When a Zn atom (neighbours O at 1.93, 1.95 and 2.03 Å; H at 1.65 Å; nearest metal Zn at 2.54 Å; 1.65 Å from the defect) at an O vacancy holding two H (charge 0; as two H on metals; the missing O was bonded to 1 In, 1 Ga and 1 Zn; nearest metals Zn at 2.1 Å, In at 2.1 Å, Zn at 2.7 Å, Ga at 3.0 Å and Ga at 3.1 Å) in amorphous InGaZnO4 (cooled at 3 K/ps) is calculated with HSE06 ΔSCF on r²SCAN geometries (remark: not checked against measurements; a learned potential made the glass), the Zn 2p core-level binding energy shift relative to the Zn average in the defect-free film is 0.07 eV.